Computed values

MGGAC gives a (100) film of MgSnN2 (thickness ≈ 9 Å, indexed as {10-10} in the underlying hexagonal cell, Pb substituted for the outermost Sn) a conduction band minimum below the vacuum level of 4.7 eV.
r2SCAN gives a (001) film of NbGaF6 (thickness ≈ 13 Å, indices referred to the ordered cell, Cl substituted for the outermost F) a conduction band minimum below the vacuum level of 4.4 eV.
r2SCAN gives the ordered In0.6Al0.4P0.6Sb0.4(010) surface (#8) (8.4 Å thick) a conduction band minimum below the vacuum level of 3.9 eV.
LDA predicts that the (010) surface of Bi3AsSe3 (P21/m) (10.5 Å film) has a conduction band minimum below the vacuum level of 4.5 eV.
r2SCAN+D3(BJ) gives a sheet of ordered In0.5Ga0.5S0.5Te0.5 (#160) (1-layer slab) (remark: doubtful) a conduction band minimum below the vacuum level of 4.2 eV.
HSE06 predicts that the FeSbSe(010) surface (#14) (9.0 Å thick) has a conduction band minimum below the vacuum level of 4.5 eV.
LDA gives a sheet of GeO a conduction band minimum below the vacuum level of 3.2 eV.
PBEsol predicts that the (100) surface of La2SnO5 (Pbam) (9.8 Å film) has a conduction band minimum below the vacuum level of 3.7 eV.
LDA predicts that the (110) surface of Ti2FePtSb2 (I-42d) (8.5 Å film) has a conduction band minimum below the vacuum level of 4.1 eV.
mTASK predicts that the LaBiO2Se(010) surface (#11) (8.1 Å thick) has a conduction band minimum below the vacuum level of 0.7 eV.
PBEsol predicts that the ordered Cd0.75Hg0.25Te(11-20) surface (#156) (9.2 Å thick) has a conduction band minimum below the vacuum level of 3.9 eV.
mTASK predicts that the (100) surface of Ga5P3As2 (Imm2) (7.8 Å film) has a conduction band minimum below the vacuum level of 3.3 eV.
r2SCAN+D3(BJ)-ATM gives the (100) surface of Ra2TeF2 (I4/mmm) (8.9 Å film) a conduction band minimum below the vacuum level of 1.6 eV.
HSE06 predicts that the scheelite-type KTcO4(001) surface (12.6 Å thick) has a conduction band minimum below the vacuum level of 4.0 eV.
HISS+SOC gives the CsHO(100) surface (#62) (11.0 Å thick) a conduction band minimum below the vacuum level of 0.6 eV.
HSE06 predicts that the AcSCl(110) surface (#216) (12.3 Å thick) has a conduction band minimum below the vacuum level of 1.4 eV.
HSE06 predicts that the (001) surface of LiScSi2O6 (C2/c) (7.5 Å film) has a conduction band minimum below the vacuum level of 2.7 eV.
LDA gives the (11-20) surface of CaMg2AsSb (P3m1) (11.2 Å film) a conduction band minimum below the vacuum level of 3.7 eV.
r2SCAN predicts that the Cu2SiS3(110) surface (#36) (5.4 Å thick) has a conduction band minimum below the vacuum level of 4.6 eV.
HISS predicts that the CdGa4Bi4S(010) surface (#160) (8.9 Å thick) has a conduction band minimum below the vacuum level of 3.7 eV.
LDA predicts that a sheet of ordered WSe0.5Te1.5 (#10) (1-layer slab) (remark: doubtful) has a conduction band minimum below the vacuum level of 4.0 eV.
HSEsol predicts that the LaIrSbO6(11-20) surface (#149) (5.3 Å thick) (remark: doubtful: this k-mesh is coarse for a metal) has a conduction band minimum below the vacuum level of 4.7 eV.
HSE06 predicts that the Sr2Ru3O8(110) surface (#12) (5.4 Å thick) has a conduction band minimum below the vacuum level of 2.9 eV.
PBEsol predicts that a sheet of YFeF6 has a conduction band minimum below the vacuum level of 6.4 eV.